underdense amorphous InGaZnO<sub>4</sub> of density 5.53 g/cm³, O atom (neighbours Ga at 1.85 Å (which has 4 O), Zn at 1.93 Å (4 O), In at 2.11 Å (5 O), Zn at 2.41 Å (5 O)), defect-free quenched configuration #2, spectral broadening 1 eV, measured ZnO peak used as the energy calibration standard | LAK with a full core hole on r2SCAN geometries (remark: such values missed their lab check; a learned potential made the glass) | onset of the O K-edge absorption (where the cross-section reaches 0.25 Mb) 532.04 eV | centroid of the O K-edge absorption (over 528 to 548 eV) 538.64 eV | peak energy of the O K-edge absorption (1st of 3 peaks) 533.5 eV | peak energy of the O K-edge absorption (2nd of 3 peaks) 536.5 eV | peak energy of the O K-edge absorption (3rd of 3 peaks) 540.0 eV